With RPBE//rev-vdW-DF2, we obtain for O1-CoO2 (P-3m1) (remark: not checked against measurements; has imaginary modes; open d shells are described poorly without a U) an enthalpy of formation at 298 K from solid Co and O₂ gas at 1 bar (harmonic approximation) of -0.669 eV/atom. With r2SCAN+rVV10//rev-vdW-DF2, we obtain for zirconium tetrabromide (ZrBr₄) (P2/c) (remark: not checked against measurements; has imaginary modes) an enthalpy of formation at 298 K from solid Zr and Br₂ gas at 1 bar (harmonic approximation) of -1.819 eV/atom. Calculations on NbZn₁₆ (Cmcm) with optB88-vdW//rev-vdW-DF2 (remark: not checked against measurements) yield a harmonic formation enthalpy at 298 K of -0.032 eV/atom. With rev-vdW-DF2, we obtain for triclinic ruthenium tetraphosphide (remark: not checked against measurements) a ΔH_f(298 K) from Ru(s) and P(s, black), harmonic approximation of -0.464 eV/atom. Calculations on Ru₂B₃ (P6₃/mmc) with rev-vdW-DF2 (remark: not checked against measurements) yield a harmonic formation enthalpy at 298 K of -0.334 eV/atom. Calculations on Ni3N (P6322) with RPBE//rev-vdW-DF2 (remark: not checked against measurements) yield an enthalpy of formation at 298 K from solid Ni and N₂ gas at 1 bar (harmonic approximation) of 0.128 eV/atom. With r2SCAN+rVV10//rev-vdW-DF2, we obtain for palladium diphosphide (PdP₂) (C2/c) (remark: not checked against measurements; counts from a falsely ferromagnetic state of an element) a ΔH_f(298 K) from Pd(s) and P(s, black), harmonic approximation of -0.492 eV/atom. With r2SCAN+rVV10//rev-vdW-DF2, we obtain for hexavanadium tridecaoxide (V₆O₁₃) (C2/m) (remark: not checked against measurements; its phonons are doubtful; open d shells are described poorly without a U) an enthalpy of formation at 298 K from solid V and O₂ gas at 1 bar (harmonic approximation) of -2.624 eV/atom. With r2SCAN+rVV10//rev-vdW-DF2, we obtain for β-Ta2H (C222) (remark: not checked against measurements) an enthalpy of formation at 298 K from solid Ta and H₂ gas at 1 bar (harmonic approximation) of -0.178 eV/atom. With RPBE//rev-vdW-DF2, we obtain for L12 trinickel aluminide a harmonic formation enthalpy at 298 K of -0.417 eV/atom. Calculations on VF4 (P21/c) with r2SCAN+rVV10//rev-vdW-DF2 (remark: not checked against measurements; has imaginary modes; open d shells are described poorly without a U) yield an enthalpy of formation at 298 K from solid V and F₂ gas at 1 bar (harmonic approximation) of -3.125 eV/atom. Calculations on orthorhombic molybdenum hexafluoride with r2SCAN+rVV10//rev-vdW-DF2 (remark: not checked against measurements; has imaginary modes) yield an enthalpy of formation at 298 K from solid Mo and F₂ gas at 1 bar (harmonic approximation) of -2.686 eV/atom. Calculations on fluorite-type ScH2 (Fm-3m) with r2SCAN+rVV10//rev-vdW-DF2 (remark: not checked against measurements; counts from a magnetic state of an element, which rev-vdW-DF2 finds nonmagnetic) yield an enthalpy of formation at 298 K from solid Sc and H₂ gas at 1 bar (harmonic approximation) of -0.761 eV/atom. Calculations on zirconium triiodide (ZrI₃) (P6₃/mcm) with optB88-vdW//rev-vdW-DF2 (remark: not checked against measurements; has imaginary modes) yield an enthalpy of formation at 298 K from solid Zr and I2 gas at 1 bar (harmonic approximation) of -1.324 eV/atom. Calculations on zinc iodide (ZnI₂) (I4₁/acd) with optB88-vdW//rev-vdW-DF2 (remark: not checked against measurements) yield an enthalpy of formation at 298 K from solid Zn and I2 gas at 1 bar (harmonic approximation) of -0.899 eV/atom. With optB88-vdW//rev-vdW-DF2, we obtain for orthorhombic platinum silicide a harmonic formation enthalpy at 298 K of -0.584 eV/atom. Calculations on Nb₄O₅ (P4₂/nmc) with rev-vdW-DF2 (remark: not checked against measurements; open d shells are described poorly without a U) yield an enthalpy of formation at 298 K from solid Nb and O₂ gas at 1 bar (harmonic approximation) of -2.317 eV/atom. With r2SCAN+rVV10//rev-vdW-DF2, we obtain for β1-NiZn (P4/mmm) (remark: not checked against measurements) a harmonic formation enthalpy at 298 K of -0.254 eV/atom. Calculations on Pd₅Al₃ (Pbam) with RPBE//rev-vdW-DF2 (remark: counts from a falsely ferromagnetic state of an element) yield a harmonic formation enthalpy at 298 K of -0.825 eV/atom. With r2SCAN+rVV10//rev-vdW-DF2, we obtain for hexagonal ditantalum nitride (P3̄1m) (remark: not checked against measurements) an enthalpy of formation at 298 K from solid Ta and N₂ gas at 1 bar (harmonic approximation) of -1.080 eV/atom. Calculations on rock salt titanium nitride with optB88-vdW//rev-vdW-DF2 (remark: not checked against measurements) yield an enthalpy of formation at 298 K from solid Ti and N₂ gas at 1 bar (harmonic approximation) of -1.931 eV/atom. Calculations on dicobalt boride (Co₂B) (I4/mcm) with RPBE//rev-vdW-DF2 (remark: not checked against measurements) yield a harmonic formation enthalpy at 298 K of -0.234 eV/atom.